First-principles data

Crystal, Space group, System, Method, Remark, Result, experiment
HgNH2Cl, Pmma, -, r2SCAN+rVV10, -, magnetic moment per atom 0.00 μB per atom, -
Ni4BaO8, R-3m, "gap: own, wavelength: 365, period: 100, width: 30, height: 150", "r2SCAN+U, with independent particles", -, "n (film, λ = 365 nm) 2.04; Im(ñ) of the film at 365 nm 1.62", -
AlGaAgNaO4, P3m1, -, r2SCAN+rVV10, -, density 5.74 g/cc; energy relative to the most stable decomposition products 12 meV/atom; cohesive energy (E_coh) 4.96 eV/atom, -
In2ZnGeN4, I-42m, carriers: electrons, "PBEsol, with the gap widened to HSE06's", -, high-frequency dielectric constant with the band gap corrected to the HSE06 value 6.5; static dielectric constant with the band gap corrected to the HSE06 value 12.2, -
chalcopyrite FeAgSe2, -, temperature: 300, HSE06, without scattering by spins, HSE06 BTE lattice thermal conductivity κ_L in the best-conducting direction at 300 K 1.25 W m⁻¹ K⁻¹; average lattice thermal conductivity without isotope scattering at 300 K from the Boltzmann transport equation using HSE06 1.22 W m⁻¹ K⁻¹; HSE06 lattice thermal conductivity in the a direction at 300 K from the phonon BTE 1.25 W m⁻¹ K⁻¹; lattice thermal conductivity κ_b at 300 K from HSE06 BTE calculations 1.25 W m⁻¹ K⁻¹; BTE-predicted c-direction phonon thermal conductivity κ_ph at 300 K in HSE06 1.14 W m⁻¹ K⁻¹, FeAgSe2 (phase not stated): thermal conductivity 0.03 W/(cm K)
NaSrS, P4/nmm, -, r2SCAN, -, B_0 25 GPa, -
AlCuAs2(212) slab, P-421m, -, r2SCAN, may be polar, specific surface energy 0.65 J/m², -
Mg2HfTiO6, R3, -, "MPB, on r2SCAN with the gap of HSE06", -, lower wavelength bound of a waveguide's anomalous-dispersion regime 611 nm, -